First-principles data

CoGa2O6 (#58) (spins ferromagnetic) was studied in DFT (r2SCAN), where its electronic density of states near the Fermi level (within about 0.4 eV) equals 0.372 states/eV per atom, its spin polarisation of the electronic states near the Fermi level equals -98.29 % and its highest spin moment of any atom equals 1.010 Bohr magnetons.

Within DFT (LDA), ordered ZrPtSe2.5Te1.5 (#6) is found to have an electronic density of states near the Fermi level (within about 0.4 eV) of 0.283 states/eV per atom.

Within HSEsol, HfZr2Ni4Ge2Si2 (#71) is found to have an electronic density of states near the Fermi level (within about 0.4 eV) of 0.269 states/eV per atom.

SrIrIn (#62) was studied in OFR2, where its electronic density of states near the Fermi level (within about 0.4 eV) equals 0.463 states/eV per atom.